According to DFT (r2SCAN), the (10-10) surface of Fe(IO3)3 [P63] (ending in O over O, I and O, from the bulk band edges) has an E_vac − E_CBM of 6.1 eV. According to r²SCAN+rVV10 with HSE06 band edges, Al on Mg's site in MgCdTe2 [R3m] has a charge-state transition level (0/1+) referenced to the VBM of 2.19 eV and a charge-state transition level (0/1+) under the CBM of 0.03 eV. At the DD-RSH-CAM level, the Sr_Y defect in cubic yttrium(III) oxide [Ia-3] (site 8a: 0 0 0) (remark: further charges may be stable) shows a photoluminescence linewidth at 300 K for recombination of a conduction-band electron with the defect in charge state 0 of 0.71 eV. At the DD-RSH-CAM level, the Si_B defect in Cu2AlBS4 [I-4] shows a charge-state transition level (1−/1+) referenced to the VBM of 2.85 eV and a charge-state transition level (1−/1+) under the CBM of 0.72 eV.